| Formula | Symmetry | System | Method | Remark | Dipolar ⁶³Cu hyperfine coupling A_dip (A∥ = A_iso + 2A_dip) [MHz] |
|---|---|---|---|---|---|
| 3C-SiC | F-43m | Cu on Si's site, 3C polytype, charge +1, spin 1, about C3v symmetry, nucleus: Cu with 4 C at 2.00 to 2.03 Å, part of the defect and with the most spin | r2SCAN on HSE06 geometries | transition-metal guests' couplings missed their lab check; the orbital term is left out, and may be large | -50.0 |
| ZnO | - | copper–tin defect pair (Cu_Zn–Sn_Zn), charge +2, spin 1/2, about C1 symmetry, nucleus: Cu with 4 O at 1.89 to 2.30 Å, part of the defect and with the most spin | PBEsol on HSE06 geometries | transition-metal guests' couplings missed their lab check; the orbital term is left out, and may be large | -196 |
| diamond-cubic Ge | Fd-3m | Cu on Ge's site, at the measured lattice, charge -2, spin 1/2, about Cs symmetry, nucleus: Cu with 4 Ge at 2.30 to 2.35 Å, part of the defect, 2.35 Å from the atom with the most spin | DD-PBE0 on HSE06 geometries | transition-metal guests' couplings missed their lab check; probably depends on the cell's size; sensitive to the k-mesh; rough, as it's sensitive to the k-mesh; the orbital term is left out, and may be large | 42.4 |